Computed values

- Ca$_{5}$Pd$_{4}$Ag in P4/mmm, (101) face, 13.7 Å thick film: optB88-vdW (remark: doubtful: it includes the strain energy of another functional's geometry) surface energy σ 1.29 J/m2
- TaW3SSe7 in Cm, Te substituting for Se (site 4 of 7), 14.3% Te: optB88-vdW N(E) within ~0.4 eV of E$_{F}$ 0.308 states/eV per atom
- Mg3Cu8In in P3m1, Sn substituting for Mg (next to 12 Cu, 1 In and 3 Mg), 1 in 9: optB88-vdW (remark: doubtful: it includes the strain energy of another functional's geometry) ΔE$_{sub}$ 0.59 eV
- Fe$_{6}$PdNi$_{5}$ in Cmmm, (010) face, 10.6 Å thick film: HSE N(E) within ~0.2 eV of E$_{F}$ 0.256 states/eV per atom
- In4GaAs5 in I-4, (100) surface, 9.5 Å film: LDA (remark: doubtful: it includes the strain energy of another functional's geometry) surface energy σ 0.89 J/m2
- Cs$_{2}$AgCuO$_{4}$ in Amm2, (010) face, 13.0 Å thick film: GGA-PBEsol ionization energy 3.74 eV
- CrOCl, N substituting for O in a sheet, 25% N: LDA+U net spin magnetization integrated over the cell 11 μB, highest spin moment of any atom 2.811 μB
- Hf$_{3}$Ti$_{3}$Ni$_{4}$Zn$_{2}$ in I4/mmm: GAM computed bandgap energy 0.00 eV
- TiAl3-type Pd3In in I4/mmm, W substituting for Pd (site 2 of 2), 1 in 24: r2SCAN+SOC N(E) within ~0.4 eV of E$_{F}$ 0.492 states/eV per atom
- ordered Mg$_{0.75}$Cd$_{0.25}$F$_{2}$ in Cmmm, neutral magnesium vacancy defect (VMg) (site 1 of 2), supercell of 24 atoms: GGA-PBEsol average outward displacement of the defect's nearest neighbors 0.170 Å, greatest distance moved by any host atom 0.238 Å
- ordered MoS$_{1.75}$Se$_{0.25}$ in P3m1, neutral molybdenum vacancy defect (VMo) (site 4 of 4), supercell of 36 atoms: rev-vdW-DF2 (remark: doubtful: the moment doesn't fit the electron count, so bands are partly filled on this k-mesh) computed electronic gap between occupied and empty levels 0.000 eV
- Cu$_{2}$HgSnSTe$_{3}$ in Cm, substitutional cadmium impurity at the mercury site (CdHg), site fraction 1/4: r²SCAN ΔE$_{sub}$ -0.76 eV
- Zr$_{3}$InC in C2/m, (100) face, 9.7 Å thick film: r2SCAN+SOC surface energy σ 1.73 J/m2
- Ti$_{5}$Co$_{6}$Cu in Immm: BEEF-vdW (remark: doubtful: it includes the strain energy of another functional's geometry) ΔE$_{f}$ -0.32 eV atom⁻¹
- monoclinic WO$_{3}$ in P2$_{1}$/c, substitutional nickel impurity at the tungsten site (NiW) (site 2 of 2), site fraction 1/8: DD-r2SCANH computed widest DOS gap near the Fermi level E$_{F}$ 1.984 eV, computed electronic gap between occupied and empty levels 1.984 eV, net spin magnetization integrated over the cell 2 μB, highest spin moment of any atom 0.980 μB [measured: undoped WO3 (P21/c): band gap 2.7 eV]
- TiTaAl$_{2}$ in P4/mmm, neutral aluminum vacancy defect (VAl), relative to the pure elements, supercell of 32 atoms: PET-OMat-S (machine-learned potential) formation energy E$_{f}$ 2.65 eV